Computed values

α-cristobalite SiO2(101) with OSiMe3 and OH coverages of 2.4 and 2.4 nm⁻², C atom (in C7H6O; bonded to H, O and C, and to C of the surface) of reacted benzaldehyde (turned into C8H9O (with CH3 from the slab, on Si)), coverage = 0.61/nm2 by r²SCAN+rVV10 (remark: one of several forms of this termination; other products may be lower) → bond length C-H 1.10 Å, bond length C-O 1.42 Å, bond length C-C 1.51 Å, bond length C-C (to the surface) 1.53 Å, height above the adsorbate-free surface's top heavy atom -0.2 Å
wurtzite AlN(0001) thin-film capacitor with its top and bottom Al(110) electrodes shorted together, 8 cation layers, mismatch taken up by straining the fcc Al, abrupt interfaces, no domain walls, layers counted from the electrode the polarization points away from by r²SCAN+rVV10 (remark: not checked against measurements) → density of states at the Fermi level in cation plane 1 0.0053 per eV per cation, density of states at the Fermi level in cation plane 2 0.00068 per eV per cation, density of states at the Fermi level in cation plane 3 6.7e-05 per eV per cation, density of states at the Fermi level in cation plane 4 1.3e-05 per eV per cation, density of states at the Fermi level in cation plane 5 8.2e-05 per eV per cation, density of states at the Fermi level in cation plane 6 0.00048 per eV per cation
reaction Rh(acac)(CO)* → Rh(acac)* + CO* on Si-terminated MnP-type RhSi(011) (axes b < a < c), acac: acetylacetonate by RPBE//rev-vdW-DF2 → activation barrier from the adsorbed reactant 0.84 eV
Ni(PF3)3 + HCl → NiHCl(PF3)3 (gas phase, oxidative addition) by ωB97X-D3(BJ) (remark: the path may end in a higher isomer of the product) → reaction entropy at 298 K and 1 bar -153.1 J/(mol K), zero-point contribution to the reaction enthalpy 8.1 kJ/mol
gaseous LaCl3 by PBE0-D3(BJ) → La-Cl distance (centre to ligand) 2.573 Å, intrinsic atomic orbital charge on the central La 1.20 e, Bader charge on the central La 2.11 e
Ta3N5 in Cmcm, Ni on Ta's site, on the 8f site with 6 N neighbours at a mean 2.09 Å by r²SCAN with HSE06 band edges + a hydrogenic model with r²SCAN's band mass (remark: less sure for a partly filled d or f shell; this method missed its lab check) → transition level above valence band (0/-1) 0.01 eV, transition level below conduction band (0/-1) 2.27 eV
wurtzite GaN in P63mc, interstitial Fe, charge +3, spin 5/2, about C3v symmetry, nucleus: Ga with 4 N at 1.93 to 1.99 Å, 3.87 Å from the atom with the most spin, mean of 3 alike by r²SCAN on HSE06 geometries (remark: the isotropic part lacks core polarization; in a test radical the isotropic part was over 25% off the all-electron value) → isotropic ⁶⁹Ga hyperfine coupling a -2.94 MHz, axial ⁶⁹Ga hyperfine coupling b (A∥ = a + 2b) 0.33 MHz
InGaZnO4 (amorphous, quench rate = 3 K/ps), O atom (bonded to 2 In and 1 Ga; to 1 In and 1 Ga without the defect; 2.91 Å from the defect) at an O vacancy holding two H (charge +2; as one H on metal and a hydroxyl; the missing O was bonded to 2 In, 1 Ga and 1 Zn; nearest metals Ga at 1.9 Å, Zn at 2.1 Å, In at 2.3 Å, In at 2.5 Å and Zn at 3.3 Å) by LAK on r²SCAN geometries (remark: such values missed their lab check; a learned potential made the glass) → quadrupole coupling C_Q of ¹⁷O 4.59 MHz
Ru in P63/mmc, B trapped at a vacancy, vacancies in equilibrium, under 1 bar each of B2H6 and H2, if no compound forms by r²SCAN+rVV10 on rescaled r²SCAN geometries (remark: not checked against measurements) → log10 of the solubility in B atoms per host atom (100 °C) -18.4, log10 of the solubility in B atoms per host atom (400 °C) -7.2
substitutional chlorine impurity (Cl_O) in amorphous In-Ga-Zn-O of composition In:Ga:Zn = 1:2:1, charge +1, as a chloride ion, with Cl bonded to Ga at 2.27 Å, Zn at 2.32 Å by DFT (r2SCAN) (remark: a learned potential made the glass) → highest harmonic wavenumber of the defect's atoms, with the host held 283 cm-1, Bader charge of that Cl -0.64 e
interstitial Ga atom in amorphous hydrogenated silicon carbonitride, a-SiCN:H, containing 39 at.% H, lowest-energy site per supercell, averaged over supercells by r²SCAN+rVV10 on r²SCAN geometries (remark: not checked against measurements; the glass is a bond-switching model; charge or spin leaves the guest in some cells; inside a band) → transition level above valence band (+3/+2) -0.40 eV, transition level above valence band (+2/+1) -0.40 eV
the gas-phase dissociative electron attachment e⁻ + MoCl2(NMe2) → MoCl2⁻ + NMe2 by CCSD(T)//ωB97X-D3(BJ) (remark: not checked against measurements) → thermochemical threshold energy at 0 K 1.07 eV